## NH2/NH-terminated amorphous Si3N4 (4.3 NH2/nm², 4.3 NH/nm²), tetrakis(dimethylamido)molybdenum adsorbed on a full inhibitor layer of acetylacetone (enol) (bound by Hacac + NH2* → C5H7O2* + NH3; 3.4 per nm²), 1.16 nm² periodic slab model
HSE06-D3(BJ)//r2SCAN+rVV10 results
remark: not checked against measurements; one patch of a glass that a learned potential made; the slab has a lower form
molecular adsorption energy (negative if bound): -0.54 eV